DFT (PBE) gives trigonal ordered Sn0.2Si0.8C (space group P3m1) a volume of 11.6 Å³ per atom.

DFT-LDA predicts that Cd2SSe (space group P4/mmm) has a volume of 20.7 Å³ per atom.

DFT (PBE) predicts that monoclinic K4P3I3 (space group Cm) has a volume of 48.5 Å³ per atom.

r2SCAN+D3(BJ)-ATM gives hexagonal Ag3Ca3PAs2 (space group P-6) a volume of 20.5 Å³ per atom.

PET-OMat-S (machine-learned potential) predicts that hexagonal IrRu (space group P-6m2) has a volume of 14.1 Å³ per atom.

DFT (PBE) predicts that orthorhombic WTa2CN2 (space group Amm2) (+0.8% isotropic strain within the (100) plane) has a volume of 11.0 Å³ per atom.

PBE+U predicts that tetragonal In2MnSr2O6 (space group I4/mmm) has a volume of 14.7 Å³ per atom.

MACE-MPA-0+D3(BJ) (machine-learned potential) predicts that Zn3S2Se (space group C222) has a volume of 18.7 Å³ per atom.

DFT (PBE) gives tetragonal ordered SnS0.2Te0.8 (space group I4/mmm) a volume of 31.4 Å³ per atom.

DFT (PBEsol) predicts that CaFe2HfO6 (space group R32) (at 6 GPa) has a volume of 9.4 Å³ per atom.

MACE-MPA-0 (machine-learned potential) gives tetragonal SnZrBa2O6 (space group P4/mmm) (at 8 GPa, starting from the Amm2 structure) a volume of 14.3 Å³ per atom.

GFN1-xTB (tight binding) gives BiSe2 (space group Pa-3) a volume of 26.8 Å³ per atom.